## ScInPbI6 [P312]
r2SCAN meta-GGA results
CBM effective mass: 2.76 m₀

## TiSn3C4 [P3m1]
DFT-LDA results
CBM effective mass: 0.68 m₀

## Ge$_2$BiGaTe$_5$ [Cm]
rev-vdW-DF2 results
remark: doubtful: the gap is so narrow that the bands may be inverted
CBM effective mass: 0.20 m₀

## Ag$_4$TiTe$_4$ [I$\bar{4}$2m]
HSE06 hybrid DFT results
CBM effective mass: 0.86 m₀

## Al$_2$Ga$_2$GeAs$_2$Se [C2]
DFT-LDA results
CBM effective mass: 0.07 m₀

## ordered Al$_{0.5}$Ga$_{1.5}$Te$_3$ [P1]
DFT (PBEsol) results
CBM effective mass: 0.18 m₀

## ZnCN$_2$ [R$\bar{3}$m]
OFR2 results
CBM effective mass: 0.68 m₀

## Ca$_2$AlVO$_6$ [Fm$\bar{3}$m]
DFT (PBEsol) results
remark: doubtful
CBM effective mass: 1.13 m₀

## NaZrO$_3$ [C2/m]
r²SCAN+D3(BJ) results
CBM effective mass: 1.42 m₀

## FrCs$_4$HBr$_4$ [I4/m]
AM05 results
CBM effective mass: 0.63 m₀

## BaMg2O3 [P-3m1]
r2SCAN meta-GGA results
CBM effective mass: 0.61 m₀

## Cs$_2$TlInI$_4$ [P2/m]
DFT-LDA results
CBM effective mass: 0.39 m₀

## Be$_4$Se$_3$O [P$\bar{4}$3m]
r2SCAN meta-GGA results
CBM effective mass: 0.39 m₀

## Fr$_2$Cd$_2$BrCl$_5$ [Amm2]
r2SCAN meta-GGA results
CBM effective mass: 0.39 m₀

## MgPtO$_3$ [Cmcm]
r2SCAN meta-GGA results
remark: doubtful
CBM effective mass: 1.24 m₀

## Mg2Hg3S4Se [R3m]
r2SCAN meta-GGA results
CBM effective mass: 0.09 m₀